hydroxylated α-cristobalite SiO₂(101) with 4.9 single silanols per nm², reaction O-H* + SiPh(OMe)3 → O-Si(OMe)3* + C6H6 (first ligand exchange), surface supercell of 1.63 nm² | RPBE//r2SCAN+rVV10 (remark: not checked against measurements) | adsorption energy before reaction, E(adsorbed) − E(separated): 0.10 eV | reaction energy from separated reactants to separated products: -1.29 eV | energy of the adsorbed products relative to the separated reactants, before desorption: -0.65 eV | product desorption energy: -0.64 eV
otherwise H-covered Si(001)-2×1, reaction B2H6(g) → BH3* + BH3(g) (dissociative adsorption; one BH3 stays on the Ga atom) at the two atoms of one dimer (bare Si and bare Ga), 2.36 nm² cell | HSE06-D3(BJ)//r2SCAN+rVV10 with a ωB97M-V cluster correction (remark: not checked against measurements) | adsorption energy before reaction, E(adsorbed) − E(separated): -0.39 eV | reaction energy from separated reactants to separated products: 0.36 eV